Simulation summary

PBE+U+SOC predicts that ordered Hf₀.₅Ti₀.₅Se₂ in I-4m2 (at a pressure of 5 GPa) has a N(E) within ~0.2 eV of E_F of 0.245 states/eV per atom.

PBE predicts that ThCr2Si2-type PrCo₂Si₂ (ε_biax = +1.6% in the (001) plane) (remark: doubtful: the cells may be in different spin or electronic states, so their differences needn't come from the stated change) has a N(E) within ~0.2 eV of E_F of 3.030 states/eV per atom, a spin polarisation near the Fermi level of 66.10 %, a maximum local spin moment of 1.826 μB, a total energy per atom referenced to zero strain of 56.57 meV atom⁻¹ and a mean in-plane stress σ_∥ (positive = tensile) of 4.919 GPa.